DFT results

Q: What does r2SCAN meta-GGA give for a (100)-oriented La2Ni4GaP3 surface [P-4m2] (LaNi2P2-terminated, with LaNi2GaP beneath and, on the other side, LaNi2GaP-terminated, with LaNi2P2 beneath)?
A: The surface energy averaged over both terminations is 1.23 J/m² and the half the trace of the mean surface stress tensor (tensile positive) is 2.7 N/m.

Task: estimate the r2SCAN meta-GGA result for a (100)-oriented BaTi2O5 surface [C2] (O-terminated, with Ba beneath and, on the other side, O-terminated, with TiO beneath).
Answer: surface energy averaged over both terminations 0.97 J/m², energy of filled surface states above the top of the valence band 0.35 eV and half the trace of the mean surface stress tensor (tensile positive) 2.1 N/m

Task: estimate the r2SCAN meta-GGA result for a (100)-oriented Fe2Rh4ZnGa surface [P4/mmm] (FeRh2Zn-terminated, with FeRh2Ga beneath and, on the other side, FeRh2Ga-terminated, with FeRh2Zn beneath).
Answer: surface energy averaged over both terminations 2.18 J/m² and half the trace of the mean surface stress tensor (tensile positive) 2.7 N/m

Task: estimate the r2SCAN meta-GGA result for the (100) surface of Sr2Pt4Ga3Al [P-4m2] (ending in SrPt2GaAl over SrPt2Ga2 and, on the other side, ending in SrPt2Ga2 over SrPt2GaAl).
Answer: surface energy averaged over both terminations 1.03 J/m² and half the trace of the mean surface stress tensor (tensile positive) 1.4 N/m

Q: What does r2SCAN meta-GGA give for a (10-10)-oriented BaFe2Al9 surface [P6/mmm] (BaAl-terminated, with 2 Al beneath and, on the other side, terminated by 2 Al, with Fe beneath)?
A: The surface energy averaged over both terminations is 1.29 J/m² and the half the trace of the mean surface stress tensor (tensile positive) is 0.6 N/m.

Task: estimate the r2SCAN+rVV10 result for the (100) surface of NbS3-HP [P21/m] (ending in half a plane of S over S and, on the other side, ending in S over S, half a plane of S and Nb).
Answer: surface energy averaged over both terminations 0.39 J/m² and half the trace of the mean surface stress tensor (tensile positive) 0.2 N/m

Q: What does r2SCAN meta-GGA give for a (110)-oriented Co3Pt5 surface [Cmmm] (CoPt-terminated, with CoPt and CoPt beneath and, on the other side, terminated by 2 Pt, with CoPt beneath)?
A: The surface energy averaged over both terminations is 2.12 J/m² and the half the trace of the mean surface stress tensor (tensile positive) is 2.1 N/m.

Task: estimate the r2SCAN+rVV10 result for a (102)-oriented TeF4 surface [P212121] (F-terminated, with a half layer of F, TeF3 (out of Te2F3), F, F, Te2F2 (out of Te2F3), F, a half layer of F and F beneath and, on the other side, terminated by a half layer of F, with F (out of Te2F3), Te (out of Te2F3), F, a half layer of F and F beneath).
Answer: surface energy averaged over both terminations 0.25 J/m² and half the trace of the mean surface stress tensor (tensile positive) 0.1 N/m

Q: What does r2SCAN meta-GGA give for a (100)-oriented Mg8AgZn2 surface [C2/m] (Mg-terminated, with Ag beneath and, on the other side, Mg-terminated, with Mg and MgZn beneath)?
A: The surface energy averaged over both terminations is 0.79 J/m² and the half the trace of the mean surface stress tensor (tensile positive) is 1.0 N/m.

Task: estimate the r2SCAN meta-GGA result for the (001) surface of Ge3Se4 [C2/m] (ending in half a plane of Se over Ge).
Answer: surface energy averaged over both terminations 0.20 J/m² and half the trace of the mean surface stress tensor (tensile positive) 0.3 N/m

Task: estimate the r2SCAN meta-GGA result for a (10-11)-oriented Sc8C4N surface [R-3m] (terminated by a half layer of Sc, with C2N, 4 Sc and 2 C beneath and, on the other side, terminated by a half layer of Sc, with 2 C, 4 Sc and C2N beneath).
Answer: surface energy averaged over both terminations 1.98 J/m² and half the trace of the mean surface stress tensor (tensile positive) 0.5 N/m

Q: What does r2SCAN meta-GGA give for a (0001)-oriented LaMg2Al9 surface [R-3m] (Mg-terminated, with Al beneath and, on the other side, terminated by 3 Al, with LaAl2 beneath)?
A: The surface energy averaged over both terminations is 0.83 J/m² and the half the trace of the mean surface stress tensor (tensile positive) is 1.3 N/m.